First-principles data

Formula; System; Method; Remark; Ev vs. top-surface vacuum level [eV]; Conduction-band minimum (CBM) measured from the upper-surface vacuum level [eV]
6-layer stack of BN in Ab Bc Ab Ca Ab Bc stacking; bottom-up stacking notation, uppercase anions; LDA; not checked against measurements; -5.886; -1.847